the monoclinic Sr2CrMoO6 (111) surface [C2/m, no. 12] (top layer 2 O, then O) was studied in r²SCAN+U, where its moment within spheres of topmost atoms (Cr) equals 2.15 μB and its moment within spheres of topmost atoms (Mo) equals 0.42 μB.
the monoclinic NaNd2OsO6 (010) surface [P21/c, no. 14] (top layer O, then O and Nd) was studied in r2SCAN (remark: 4f moments left out), where its moment within spheres of topmost atoms (Os) equals 1.15 μB.
The (110) surface of Fe2AlO4 spinel [Fd-3m] (ending in half a plane of FeO2 over FeAlO2) was studied in r2SCAN, where its moment within spheres of topmost atoms (Fe) equals 3.33 μB.
The (001) surface of YCoC [P42/mmc] (ending in half a plane of Y over CoC) was studied in r2SCAN, where its moment within spheres of topmost atoms (Co) equals 1.33 μB.